First-principles data

Formula	Symmetry	System	Method	Remark	Result
Si-I	-	Au_{i}, total magnetic moment 1 μB for q = 0 and 0 μB for q = -1, metastable configuration at q = -1	DD-r2SCAN	one charge is never the lowest (negative U); such barriers missed their lab check, and real ones can be far lower	classical electron trapping barrier from configuration-coordinate potential energy curves, defect charge 0 before capture 0.18 eV; Eb (Marcus), electron capture, q = 0 0.15 eV
InGaZnO4 (amorphous, low density, 5.53 g/cm³)	-	O atom (bonded to 2 In and 1 Ga at 1.84 to 2.12 Å), non-defective cell, melt-quench realization 5	HSE06 on r2SCAN geometries	such values missed their lab check; a learned potential made the glass	C_Q(¹⁷O) 5.15 MHz
substitutional Sb at the Ru site 0.2 Å below the Ru/Si-terminated (110) surface of CsCl-type RuSi	-	off-site relaxation of Sb	rev-vdW-DF2	metastable, as the impurity lies lower away from the site	height h of Sb above the top atoms of the bare surface 1.70 angstrom; off-site displacement of Sb 2.10 angstrom; Sb–Ru nearest-neighbour distance 2.67 angstrom; Sb–Si nearest-neighbour distance 2.75 angstrom; Sb Bader charge 0.14 e; maximum host-atom displacement 0.19 angstrom
phosphorus–zirconium neutral-atom pair in isolation	-	P → Zr (at rest), vs. E_lab, classical scattering on the repulsive part of V(r), lowest state found	scalar-relativistic r2SCAN	not checked against measurements	Sn at 134 eV 197 eV Å²; Sn at 402 eV 355 eV Å²; Sn at 1340 eV 569 eV Å²; Sn at 4019 eV 813 eV Å²
free-standing 2H-MoTe2 monolayer with an adsorbed Ti atom	-	-	r2SCAN+rVV10	the same atoms are lower as another defect; such values missed their lab check	charge-state transition level (+2/+1) referenced to the VBM -0.13 eV; charge-state transition level (+2/+1) under the CBM 1.31 eV; ε(+2/+1) vs. vacuum -5.21 eV; charge-state transition level (+1/0) referenced to the VBM 0.70 eV; charge-state transition level (+1/0) under the CBM 0.48 eV; ε(+1/0) vs. vacuum -4.38 eV
the transition state for diffusion of N into the Rh(100) surface	-	1.7 N atoms/nm², between its most stable site on the surface and that up to 2.15 Å deep	rev-vdW-DF2	-	maximum host-atom displacement 0.57 angstrom; E_strain(host) 1.41 eV
wurtzite AlN with Gd on 8.33% of the cation sites	-	(0001) film at +3% biaxial strain, one quasi-random Al44Gd4N48 cell, uniform polarization reversal through the layered hexagonal structure	PBEsol	-	ferroelectric polarization Ps along c, half of the total reversal 2P_s 110.7 μC cm⁻²
cubic ZnSe	F-43m	Na substituting for Zn at an intrinsic stacking fault (ISF) on (111), in the q = -1 charge state	HSE06 on r2SCAN geometries	not checked against measurements	dopant segregation energy at the site closest to the fault plane, taken from the side of the polar fault with the lower dopant energy, negative values meaning segregation is favored -0.036 eV